fluorinated ($\bar{1}$11) facet of m-HfO$_2$ (θ_F = 18.3 nm⁻²), surface Hf atom (bonded to 4 F and 4 O; 2.2 Å below the adsorbate-free surface's top heavy atom) beside reacted AlHMe2 (split into CH3Al (on F) and CH4 (with no bond to the surface)), at a coverage of 0.76/nm²; r2SCAN on r2SCAN+rVV10 geometries (remark: the surface is metastable, as it has a lower form; other products may be lower; less sure, as electrons probably drifted into a level that the hole pulls down); q$_{Bader}$(Hf) with the core hole (hole charge included): 2.91 e